At the band alignment in G0W0 (on r2SCAN's bands) level, the Ta2Ba4K3Cs3O12(010) surface (#22) shows an ionisation energy by G0W0 at the most stable face of 4.64 eV and an electron affinity by G0W0 of -0.20 eV.
At the band alignment in G0W0 (on r2SCAN's bands) level, the LiRbO(001) surface (#129) shows an ionisation energy by G0W0 at the most stable face of 2.65 eV and an electron affinity by G0W0 of -1.48 eV.
According to band alignment in G0W0 (on r2SCAN's bands), the Ge9Se16F4(100) surface (#82) has an ionisation energy by G0W0 at the most stable face of 7.27 eV and an electron affinity by G0W0 of 4.17 eV.
At the band alignment in G0W0 (on r2SCAN's bands) level, the (001) surface of KLiDy2Mo4O16 (C2/c) (remark: 4f levels left out) shows an ionisation energy by G0W0 at the most stable face of 7.58 eV and an electron affinity by G0W0 of 2.23 eV.